## step 1,3-cyclohexadiene* → cyclo[CH$_2$CHCHCHCHCH]* + H* on Rh(111) bearing a precoverage of 6.0 Cl atoms per nm², 1.01 nm² cell, chd: 1,3-cyclohexadiene
r²SCAN+rVV10//rev-vdW-DF2 results
remark: the same calculation in rev-vdW-DF2 missed its lab check on clean surfaces' barriers; the layer rearranges into a higher form than its reference, and a lower one may exist; the slab's lower magnetic state isn't used
activation barrier relative to the adsorbed reactant: 0.16 eV

## surface step Ru(acac)3* → Ru(acac)2* + acac* on a slab of Ru(10$\bar{1}$5) carrying 5.9 preadsorbed CO per nm², 1.69 nm² cell, acac: acetylacetonate
r²SCAN+rVV10//rev-vdW-DF2 results
remark: the same calculation in rev-vdW-DF2 missed its lab check on clean surfaces' barriers
activation barrier relative to the adsorbed reactant: 0.42 eV
ΔE$_a$,app (covered − clean), with gas-phase reference states: 0.99 eV

## NHN* dissociation to N$_2$* + H* at the (100) surface of iridium
r²SCAN+rVV10//rev-vdW-DF2 results
remark: the same calculation in rev-vdW-DF2 missed its lab check
activation barrier relative to the adsorbed reactant: 0.98 eV

## reaction Mo(N(CH3)2)4* → Mo(N(CH3)2)3* + N(CH3)2* on Mo(321) precovered with 3.0 N(CH3)2 per nm², surface cell area 1.67 nm²
optB88-vdW//rev-vdW-DF2 results
remark: the same calculation in rev-vdW-DF2 missed its lab check on clean surfaces' barriers
activation barrier relative to the adsorbed reactant: 0.30 eV
transition-state energy relative to the gas-phase reactant: -1.78 eV